{"compound": "clean m-HfO2(-111)", "system": "F atom (in F4Ta; bonded to Ta, and to Hf of the surface; F-Ta 2.13 Å, F-surface Hf 2.08 Å) of reacted TaF5 (split into F4Ta (on Hf and O) and F (on Hf)), coverage 0.76 per nm²", "method": "PBEsol ΔSCF on r²SCAN+rVV10 geometries", "remark": "not checked against measurements; other products may be lower", "core-level F 1s binding-energy shift (relative to F bonded to Ta in gaseous TaF5, a mean over 5 such atoms) [eV]": -2.72}